First-principles data

OH-covered α-Al₂O₃(0001), 15.3 bridging OH per nm², one impact of a neutral 25 eV Ar atom, perpendicular incidence, path 1.44 Å from H lying 0.8 Å above the top and 0.95 Å from O lying at the top itself, slab temperature 0 K; r²SCAN molecular dynamics (remark: not checked against measurements; the total energy wasn't well conserved; one trajectory, not a mean); final translational energy E_f of scattered Ar: 4.54 eV; kinetic energy of reflected argon normalised to its impact energy (E/E0): 18.1 %
clean m-ZrO₂(1̄11), one impact of a neutral 25 eV Ar atom, θi = 0°, aimed at a spot 0.1 Å from the highest-lying Zr atom, trajectory line 1.71 Å from O lying at the top and 0.10 Å from Zr lying 0.9 Å below the top, T = 0 K; r²SCAN molecular dynamics (remark: not checked against measurements; one trajectory, not a mean); final translational energy E_f of scattered Ar: 5.74 eV; kinetic energy of reflected argon normalised to its impact energy (E/E0): 23.0 %; θ_out of reflected Ar w.r.t. the surface normal: 15 °; angle between the incident and final velocities of the scattered Ar: 165 °
low-quartz SiO₂(0001) with 9.7 geminal silanols per square nanometre, in which 9.7 OH per square nanometre have been exchanged for F, one impact of a neutral 25 eV Ar atom, θ = 0°, impact point 0.1 Å from the uppermost Si atom, impact parameter 0.91 Å to an F at +1.3 Å and 0.10 Å to an Si at 0 Å relative to the top, Ts = 0 K; r²SCAN molecular dynamics (remark: not checked against measurements; the total energy wasn't well conserved; one trajectory, not a mean); final translational energy E_f of scattered Ar: 0.32 eV; kinetic energy of reflected argon normalised to its impact energy (E/E0): 1.3 %
β-Si₃N₄(0001) with 6.0 NH₂ and 6.0 NH per nm² after 4.0 NH₂ per nm² were exchanged for Cl, one impact of a neutral 25 eV Ar atom, incident along the normal, aimed at a point 0.1 Å from the highest Si atom, on a line that passes 0.53 Å from H 0.8 Å above the top and 0.93 Å from N at the top, slab at 0 K; r²SCAN molecular dynamics (remark: not checked against measurements; the total energy wasn't well conserved; one trajectory, not a mean); final translational energy E_f of scattered Ar: 4.73 eV; kinetic energy of reflected argon normalised to its impact energy (E/E0): 18.9 %